First-principles data

compound; theory; remark; result
the reaction Si(CH3)3(OH)* → Si(CH3)2(OH)* + CH3* on Ru(0001); harmonic transition-state theory on r2SCAN+rVV10//rev-vdW-DF2; the same calculation in rev-vdW-DF2 missed its lab check on barriers; "log10 of the forward rate constant in s⁻¹ at 200 °C 3.8; log10 of the forward rate constant in s⁻¹ at 300 °C 5.1; log10 of the forward rate constant in s⁻¹ at 400 °C 6.0; log10 of the reverse rate coefficient in s⁻¹ per surface site at 300 °C, for unit coverages of the reacting species -2.8; log10 of the reactive sticking coefficient at 300 °C -2.1"
Mo(CH₃)Cl₂(ads) → Mo(CH₃)Cl(ads) + Cl(ads) on the Mo(110) surface; harmonic transition-state theory on optB88-vdW//rev-vdW-DF2; the same calculation in rev-vdW-DF2 missed its lab check on barriers; "log10 of the forward rate constant in s⁻¹ at 200 °C 12.0; log10 of the forward rate constant in s⁻¹ at 300 °C 12.2; log10 of the forward rate constant in s⁻¹ at 400 °C 12.3; log10 of the reverse rate coefficient in s⁻¹ per surface site at 300 °C, for unit coverages of the reacting species 4.7"